Ge2STe (P21/m), (010) surface, 6.0 Å film
functional: DFT-LDA
electron affinity: 4.24 eV

potassium uranate(001) surface (I4/mmm, #139), d_slab = 13.2 Å
functional: PBEsol+SOC
electron affinity: 1.98 eV

silicon monotelluride (Cmc21, #36), 2D sheet, 1 monolayer
functional: optPBE-vdW
electron affinity: 4.30 eV

Mg2Nb2O7(010) surface (C2/m, #12), d_slab = 8.7 Å
functional: r²SCAN+rVV10
electron affinity: 3.16 eV

WTi2SiC4(11-20) surface (P3m1, #156), d_slab = 4.8 Å
functional: r²SCAN+rVV10+SOC
electron affinity: 3.84 eV

Sc2InAl2N5(010) surface (Imm2, #44), d_slab = 8.8 Å
functional: HSE06 hybrid DFT
electron affinity: 1.93 eV

GaAl4N5(100) surface (I-4, #82), d_slab = 7.0 Å
functional: rSCAN
electron affinity: 5.16 eV

RbHS (P21/m), (010) surface, 15.1 Å film
functional: r2SCAN meta-GGA
electron affinity: 1.29 eV